{"compound": "amorphous InGaZnO4 of low density (5.24 g/cm³)", "system": "O atom (neighbours Ga at 1.81 Å (which has 4 O), Ga at 1.85 Å (4 O), In at 2.08 Å (5 O)), defect-free, quenched sample 5, 1 eV broadening, energy scale calibrated to ZnO's measured peak", "method": "r²SCAN with a full core hole", "remark": "such values missed their lab check; a learned potential made the glass", "O K-edge onset energy (σ = 0.25 Mb) [eV]": 532.68, "centroid energy of the O K-edge absorption spectrum between 528 and 548 eV [eV]": 538.75, "energy of the 1st of 3 peaks in the oxygen K-edge X-ray absorption spectrum [eV]": 534.5, "O K-edge absorption peak energy (2nd of 3 peaks) [eV]": 537.8, "O K-edge absorption peak energy (3rd of 3 peaks) [eV]": 543.3}